Calculated properties

Si: the Si(001) surface with 1 Cl, 2 F and 1 H added, structure b639f7 was studied in PBEsol, where its energy change from the start equals -2.78 eV.